Calculated properties

Within HSE06 on r2SCAN geometries, an O atom (bonded to 1 In, 1 Ga and 1 Zn; 3.29 Å from the defect) at an O vacancy holding one H (charge -1; as H on metal; the missing O was bonded to 2 Ga and 1 Zn; nearest metals Ga at 1.8 Å, Ga at 1.9 Å, Zn at 2.4 Å, Zn at 3.1 Å and Zn at 3.3 Å) in low-density amorphous InGaZnO4 (5.24 g/cm³) (remark: such values missed their lab check; a learned potential made the glass; metals trap two of the electrons, and in HSE06 such forms are almost never as stable as charge +1) is found to have a nuclear quadrupole coupling constant C_Q of ¹⁷O of 4.77 MHz.